Computed values

[PW91] SnWO5 (space group I4mm): mean electron mass = 0.82 electron masses
[DFT (LDA)] In5AlN6 (space group R3) (remark: doubtful: the gap is so narrow that the bands may be inverted): mean electron mass = 0.04 electron masses
[r2SCAN+rVV10] demicheleite-(I) (BiSI), uniaxial ε_[100] = -4.5%, ε⊥ = 0: mean electron mass = 0.35 electron masses
[rev-vdW-DF2] SiCN2H5BrCl2 (space group Pmm2), at p = 1.5 GPa: mean electron mass = 0.29 electron masses